ordered Hf0.5Zr0.5O2 [No. 7], complex of Al substituting for Hf and La substituting for Hf, polar orthorhombic phase, Hf and Zr in alternate (001) planes, charge -1, spin 1/2, about C1 symmetry, nucleus: Zr with 7 O at 2.06 to 2.29 Å, 3.55 Å from the atom with the most spin by PBEsol on HSE06 geometries (remark: this charge is never the stable one) -> ⁹¹Zr nuclear quadrupole coupling constant (NQCC) -27.1 MHz, Voronoi atomic spin population ρ -0.001 electrons
m-zirconium oxide, Co substituting for Zr, charge 0, spin 5/2, about C1 symmetry, nucleus: Zr with 7 O at 2.05 to 2.26 Å, 3.8 Å from the atom with the most spin by DD-PBE0 on HSE06 geometries (remark: not checked against measurements) -> ⁹¹Zr nuclear quadrupole coupling constant (NQCC) -29.0 MHz